Simulation summary

We ran r2SCAN meta-GGA on Bi₂O₃ (bismuth oxide) (P4₂/nmc) (remark: has imaginary modes; without LO-TO splitting) and found that its ω_max(Γ) is 652 cm⁻¹.
We ran r2SCAN meta-GGA on the gadolinium bismuth oxide Gd₆BiO₁₂ (R-3) (remark: without LO-TO splitting) and found that its ω_max(Γ) is 617 cm⁻¹.
When Y2InSbO7 (Imma) is calculated with r2SCAN meta-GGA (remark: without LO-TO splitting), the ω_max(Γ) is 806 cm⁻¹.
When ordered CdTe₀.₇₅Se₀.₂₅ (Pmm2) is calculated with r²SCAN+rVV10 (remark: without LO-TO splitting), the ω_max(Γ) is 178 cm⁻¹.